First-principles data

[scalar-relativistic CCSD(T)] neutral Cl atom interacting with a neutral Nb atom in vacuum, lowest-energy state found, classical scattering from the repulsive branch, as a function of c.m. collision energy (remark: not checked against measurements; less sure, as one determinant describes the pair poorly): momentum-transfer cross section (at 100 eV) = 4.00 Å², momentum-transfer cross section (at 300 eV) = 2.43 Å², momentum-transfer cross section (at 1000 eV) = 1.21 Å², momentum-transfer cross section (at 3000 eV) = 0.581 Å²
[scalar-relativistic MP2] an isolated pair of neutral Al and Cs atoms, lowest electronic state found, classical scattering by the repulsive part of the potential, by centre-of-mass energy (remark: not checked against measurements): momentum-transfer cross section (at 100 eV) = 4.60 Å², momentum-transfer cross section (at 300 eV) = 2.54 Å²
[scalar-relativistic ωB97M-V] neutral Ni atom interacting with a neutral I atom in vacuum, lowest-energy state found, classical scattering from the repulsive branch, as a function of c.m. collision energy (remark: not checked against measurements): momentum-transfer cross section (at 100 eV) = 4.33 Å², momentum-transfer cross section (at 300 eV) = 2.79 Å², momentum-transfer cross section (at 1000 eV) = 1.55 Å², momentum-transfer cross section (at 3000 eV) = 0.818 Å²
[scalar-relativistic r²SCAN] neutral Tc atom interacting with a neutral Ir atom in vacuum, lowest-energy state found, classical scattering from the repulsive branch, as a function of c.m. collision energy (remark: not checked against measurements): momentum-transfer cross section (at 100 eV) = 4.81 Å², momentum-transfer cross section (at 300 eV) = 3.30 Å², momentum-transfer cross section (at 1000 eV) = 1.98 Å², momentum-transfer cross section (at 3000 eV) = 1.12 Å²
[scalar-relativistic PBE0] an isolated pair of neutral He atoms, lowest electronic state found, classical scattering by the repulsive part of the potential, by centre-of-mass energy (remark: the same calculation in r2SCAN missed its lab check on noble gases' repulsion below 80 eV): momentum-transfer cross section (at 100 eV) = 0.306 Å², momentum-transfer cross section (at 300 eV) = 0.0825 Å²
[scalar-relativistic MP2] neutral Zr atom interacting with a neutral Ru atom in vacuum, lowest-energy state found, classical scattering from the repulsive branch, as a function of c.m. collision energy (remark: not checked against measurements; less sure, as one determinant describes the pair poorly; far from CCSD(T), as second order isn't enough): momentum-transfer cross section (at 100 eV) = 4.33 Å², momentum-transfer cross section (at 300 eV) = 2.96 Å², momentum-transfer cross section (at 1000 eV) = 1.74 Å², momentum-transfer cross section (at 3000 eV) = 0.916 Å²
[scalar-relativistic r²SCAN] an isolated pair of neutral Mo and Xe atoms, lowest electronic state found, classical scattering by the repulsive part of the potential, by centre-of-mass energy (remark: not checked against measurements): momentum-transfer cross section (at 100 eV) = 5.78 Å², momentum-transfer cross section (at 300 eV) = 3.61 Å², momentum-transfer cross section (at 1000 eV) = 1.95 Å², momentum-transfer cross section (at 3000 eV) = 1.05 Å²
[scalar-relativistic LDA] neutral Ti atom interacting with a neutral Pb atom in vacuum, lowest-energy state found, classical scattering from the repulsive branch, as a function of c.m. collision energy (remark: not checked against measurements): momentum-transfer cross section (at 100 eV) = 4.86 Å², momentum-transfer cross section (at 300 eV) = 3.00 Å², momentum-transfer cross section (at 1000 eV) = 1.63 Å², momentum-transfer cross section (at 3000 eV) = 0.866 Å²
[scalar-relativistic PBE0] an isolated pair of neutral Ni and Xe atoms, lowest electronic state found, classical scattering by the repulsive part of the potential, by centre-of-mass energy (remark: not checked against measurements): momentum-transfer cross section (at 100 eV) = 4.30 Å², momentum-transfer cross section (at 300 eV) = 2.78 Å², momentum-transfer cross section (at 1000 eV) = 1.56 Å², momentum-transfer cross section (at 3000 eV) = 0.823 Å²
[scalar-relativistic r²SCAN] neutral B atom interacting with a neutral Rh atom in vacuum, lowest-energy state found, classical scattering from the repulsive branch, as a function of c.m. collision energy (remark: not checked against measurements): momentum-transfer cross section (at 100 eV) = 2.25 Å², momentum-transfer cross section (at 300 eV) = 1.34 Å², momentum-transfer cross section (at 1000 eV) = 0.620 Å², momentum-transfer cross section (at 3000 eV) = 0.269 Å²
[scalar-relativistic ωB97M-V] neutral Li atom interacting with a neutral Sc atom in vacuum, lowest-energy state found, classical scattering from the repulsive branch, as a function of c.m. collision energy (remark: not checked against measurements): momentum-transfer cross section (at 100 eV) = 1.66 Å², momentum-transfer cross section (at 300 eV) = 0.759 Å², momentum-transfer cross section (at 1000 eV) = 0.292 Å², momentum-transfer cross section (at 3000 eV) = 0.0999 Å²
[scalar-relativistic Hartree-Fock] neutral Rb atom interacting with a neutral Au atom in vacuum, lowest-energy state found, classical scattering from the repulsive branch, as a function of c.m. collision energy (remark: not checked against measurements): momentum-transfer cross section (at 100 eV) = 5.23 Å², momentum-transfer cross section (at 300 eV) = 3.38 Å², momentum-transfer cross section (at 1000 eV) = 1.95 Å², momentum-transfer cross section (at 3000 eV) = 1.06 Å²
[scalar-relativistic r²SCAN] neutral Si atom interacting with a neutral Bi atom in vacuum, lowest-energy state found, classical scattering from the repulsive branch, as a function of c.m. collision energy (remark: not checked against measurements): momentum-transfer cross section (at 100 eV) = 4.36 Å², momentum-transfer cross section (at 300 eV) = 2.67 Å², momentum-transfer cross section (at 1000 eV) = 1.42 Å², momentum-transfer cross section (at 3000 eV) = 0.707 Å²
[scalar-relativistic CCSD(T)] neutral Ge atom interacting with a neutral Xe atom in vacuum, lowest-energy state found, classical scattering from the repulsive branch, as a function of c.m. collision energy (remark: not checked against measurements): momentum-transfer cross section (at 100 eV) = 5.09 Å², momentum-transfer cross section (at 300 eV) = 3.10 Å²
[scalar-relativistic ωB97M-V] an isolated pair of neutral Li and Nb atoms, lowest electronic state found, classical scattering by the repulsive part of the potential, by centre-of-mass energy (remark: not checked against measurements): momentum-transfer cross section (at 100 eV) = 1.98 Å², momentum-transfer cross section (at 300 eV) = 1.02 Å², momentum-transfer cross section (at 1000 eV) = 0.438 Å², momentum-transfer cross section (at 3000 eV) = 0.163 Å²
[scalar-relativistic PBE0] neutral I atom interacting with a neutral Tl atom in vacuum, lowest-energy state found, classical scattering from the repulsive branch, as a function of c.m. collision energy (remark: not checked against measurements): momentum-transfer cross section (at 100 eV) = 6.09 Å², momentum-transfer cross section (at 300 eV) = 4.01 Å², momentum-transfer cross section (at 1000 eV) = 2.34 Å², momentum-transfer cross section (at 3000 eV) = 1.30 Å²